DFT results

Crystal & Case & Theory & Remark & E_seg (best site, relative to the matching site in bulk Al3Sc, negative if bound) [eV] \\
\hline
L12 Al3Sc Σ5 (210)[001] STGB containing Mo substituted for Al & GB solute coverage = 0.89 atoms nm⁻² & RPBE & not checked against measurements & -0.75 \\